Within r²SCAN, ordered Zr0.25Ti0.75N [Pm-3m] is found to have an atomic volume of 10.2 Å³ per atom.
Within r²SCAN, the Ti-V compound TiV3 [Fm-3m] is found to have an atomic volume of 14.9 Å³ per atom.
the V-Ga compound V4Ga3 [I4/mmm] was studied in r²SCAN, where its atomic volume equals 14.5 Å³ per atom.
the Co-Pd compound Co7Pd [Fm-3m] was studied in r²SCAN, where its atomic volume equals 11.5 Å³ per atom.